Simulation summary

Within vdW-DF3-opt2, HfCu4Zn (F-43m) is found to have a DOS within ~0.4 eV of EF of 0.297 states/eV per atom.

Within PBEsol, an O atom occupying a N lattice site (ON) (site 3 of 3) in Hf5NbN6 (P-6m2) (1 in 24) is found to have a DOS within ~0.4 eV of EF of 0.280 states/eV per atom.

Within optB86b-vdW, W2Cr2CN3 (P-6m2) is found to have a DOS within ~0.4 eV of EF of 0.576 states/eV per atom.

Ti4Mn2FePd (I-4m2) was studied in BEEF-vdW, where its DOS within ~0.4 eV of EF equals 0.597 states/eV per atom.

Neutral Pt on the In site (Pt_{In}) in V6PtIn (Pm-3) (32-atom cell) was studied in HSE06, where its DOS within ~0.4 eV of EF equals 0.747 states/eV per atom.

A Hf atom occupying a Co lattice site (HfCo) in Co2ZrSi2 (I4/mmm) (1 in 10) was studied in PBEsol, where its DOS within ~0.4 eV of EF equals 0.566 states/eV per atom.

Within mBEEF, TaNb6In (Pm-3) is found to have a DOS within ~0.4 eV of EF of 0.977 states/eV per atom.

Within LDA, Sc6Ru6ZnGa17 (Fm-3m) is found to have a DOS within ~0.4 eV of EF of 0.385 states/eV per atom.

Within mBEEF, MoRu2Ni (P4/mmm) is found to have a DOS within ~0.4 eV of EF of 0.717 states/eV per atom.

Within r²SCAN-L, Br substituting for S in 3R-LiTiS2 (R-3m) (3.12% Br) is found to have a DOS within ~0.4 eV of EF of 0.556 states/eV per atom.

Within HSE03, a neutral vacancy on the Ce sublattice (VCe) in CeMo2CSi2 (P4/mmm) (24-atom cell) is found to have a DOS within ~0.4 eV of EF of 0.476 states/eV per atom.

Hf3NbCN2 (Imm2) was studied in PBEsol, where its DOS within ~0.4 eV of EF equals 0.451 states/eV per atom.

Within HSE12s, an Au atom occupying a Ti lattice site (AuTi) in L12 TiPd3 (1 in 8) (remark: doubtful) is found to have a DOS within ~0.4 eV of EF of 0.170 states/eV per atom.

ScTeS (Cmcm) was studied in r2SCAN, where its DOS within ~0.4 eV of EF equals 0.265 states/eV per atom.

A neutral native In interstitial (In_{i}) in Au7AgIn6Sn2 (Pmm2) (32-atom cell) was studied in optB88-vdW, where its DOS within ~0.4 eV of EF equals 0.334 states/eV per atom.

The neutral C interstitial (C_{i}) in Zr4N3 (I4/mmm) (35-atom cell) was studied in PBEsol, where its DOS within ~0.4 eV of EF equals 0.404 states/eV per atom.

TiPd9Te2 (P4/mmm) was studied in MGGAC, where its DOS within ~0.4 eV of EF equals 0.682 states/eV per atom.

Hf4NbN4 (I4/m) was studied in r²SCAN-L, where its DOS within ~0.4 eV of EF equals 0.328 states/eV per atom.

Ba2SrAlO (P4/mmm) was studied in r²SCAN-L, where its DOS within ~0.4 eV of EF equals 0.680 states/eV per atom.

A neutral Ta-on-Nb antisite in Ta6Nb2CN3 (P2/m) (24-atom cell) was studied in r2SCAN, where its DOS within ~0.4 eV of EF equals 0.396 states/eV per atom.

Ba2YCu4O8 (Cmmm) was studied in PBEsol, where its DOS within ~0.4 eV of EF equals 0.250 states/eV per atom.

Within r2SCAN, a neutral vacancy on the Zr sublattice (VZr) in ScHf2ZrN4 (P2/m) (32-atom cell) is found to have a DOS within ~0.4 eV of EF of 0.227 states/eV per atom.

A neutral Hf vacancy (site 3 of 6) in Hf6ZrCN6 (R3m) (42-atom cell) was studied in r2SCAN, where its DOS within ~0.4 eV of EF equals 0.230 states/eV per atom.

A W atom occupying an Y lattice site (WY) in AlB2-type YB2 (P6/mmm) (1 in 18) was studied in vdW-DF-cx, where its DOS within ~0.4 eV of EF equals 0.308 states/eV per atom.

Within HSE06, a Zr atom occupying a Ti lattice site (ZrTi) in B19 TiPd (1 in 16) (remark: doubtful: the cells may differ in a second way, such as a distortion that only some of them made, so their differences needn't come from the stated change) is found to have a DOS within ~0.4 eV of EF of 0.707 states/eV per atom.

A neutral vacancy on the Hf sublattice (VHf) (6-fold site) in Hf5AlSn2 (C2/c) (32-atom cell) was studied in HSE06, where its DOS within ~0.4 eV of EF equals 0.665 states/eV per atom.

Within r2SCAN, a neutral vacancy on the Li sublattice (VLi) (6-fold site) in Li2NiO6I (R3) (40-atom cell) is found to have a DOS within ~0.4 eV of EF of 0.208 states/eV per atom, a degree of spin polarisation around EF of 62.53 %, a net spin magnetic moment per cell of 3 μB and a maximum site-projected spin moment of 0.978 μB.

A Mn atom occupying a Co lattice site (MnCo) (site 1 of 7) in Ru5Co7 (P3m1) (14.3% Mn) was studied in TPSS, where its DOS within ~0.4 eV of EF equals 1.074 states/eV per atom, its degree of spin polarisation around EF equals -23.81 %, its net spin magnetic moment per cell equals 12.37 μB and its maximum site-projected spin moment equals 3.288 μB.

Within PBEsol, Pb2CdSSe2 (I4mm) is found to have a DOS within ~0.4 eV of EF of 0.138 states/eV per atom.

Within PBEsol, a neutral vacancy on the B sublattice (VB) (site 1 of 3) in ScNbB3 (Cmcm) (50-atom cell) is found to have a DOS within ~0.4 eV of EF of 0.316 states/eV per atom.

Cd substituting for Mo in TaMoN (P4/nmm) (1 in 8) was studied in r2SCAN, where its DOS within ~0.4 eV of EF equals 0.347 states/eV per atom.

A Na atom occupying a Hf lattice site (NaHf) (12-fold site) in Hf5Te4 (I4/m) (1 in 15) was studied in HSE06, where its DOS within ~0.4 eV of EF equals 0.431 states/eV per atom.